{"compound": "rhombohedral Hf2CSb", "space_group": "R-3m", "system": "N-for-C substitution, on 1 of 7 sublattice sites", "method": "BEEF-vdW", "remark": "doubtful: it includes the strain energy of another functional's geometry", "substitution energy [eV]": -0.82}
{"compound": "orthorhombic MgLa3Pt2AuIn2", "space_group": "Amm2", "method": "DFT (PBEsol)", "remark": "without LO-TO splitting", "highest Γ-point phonon frequency [cm-1]": 247}
{"compound": "Y2ScAlO6", "space_group": "P21/c", "system": "(010) surface, 11.1 Å film", "method": "vdW-DF3-opt2", "electron affinity χ [eV]": 2.97}
{"compound": "La2ScPdO6", "space_group": "C2/m", "system": "neutral O vacancy (3-fold site), 30-atom cell", "method": "HSE06 hybrid DFT", "remark": "doubtful: the average over energy may be far from the value at the Fermi level itself, and can even change the other way", "DOS within ~0.4 eV of E_F [states/eV per atom]": 0.174}
{"compound": "monoclinic ZnW2Cu12", "space_group": "C2/m", "method": "HSE06 hybrid DFT", "DOS within ~0.4 eV of E_F [states/eV per atom]": 0.314}
{"compound": "orthorhombic Sr2Pt4AlSi3", "space_group": "C222", "system": "Ba-for-Sr substitution, on 1 of 6 sublattice sites", "method": "DFT (PBEsol)", "substitution energy [eV]": 0.53}
{"compound": "orthorhombic BiNbO4 (bismuth niobate)", "space_group": "Cmc21", "system": "(110) facet, film thickness 11.3 Å", "method": "HSE06 hybrid DFT", "calculated band gap E_g [eV]": 3.87, "observed": "bulk BiNbO4 (phase not stated): band gap = 3.5 eV"}
{"compound": "monoclinic Rb2Cd2SSe2", "space_group": "C2/m", "method": "DFT (PBEsol)", "Debye characteristic temperature from elastic data [K]": 156.1}